Formula; Symmetry; Theory; Result
Rb4CeU3Te8; R-3m; r2SCAN+rVV10; hole mass (in the ab plane) 0.63 m_e
rhombohedral Ba2La2MnW2O12; R-3m; r2SCAN+U; hole mass (in the ab plane) 2.4 m_e
Cs2NbCl6; I4/mmm; r2SCAN+rVV10; hole mass (in the ab plane) 6.9 m_e
monoclinic Na2BrF8; C2/m; r²SCAN; "hole mass (at 22° from [101]) 12 m_e; hole mass (along b) 22 m_e"
monoclinic Li4HfS4; C2/m; r²SCAN; "hole mass (along b) 0.29 m_e; hole mass (normal to the ab plane) 1.6 m_e; hole mass (along a) 3.6 m_e"
BaPbBr4; P4/mmm; r2SCAN+rVV10; "hole mass (in the ab plane) 1.0 m_e; hole mass (along c) 1.9 m_e"
trigonal PbInNpCl6; P-31c; r2SCAN+rVV10; "hole mass (in the ab plane) 25 m_e; hole mass (along c) 26 m_e"
monoclinic Cs2Ce2SnS6; C2/m; r2SCAN+rVV10; "hole mass (along a) 2.6 m_e; hole mass (along b) 3.2 m_e"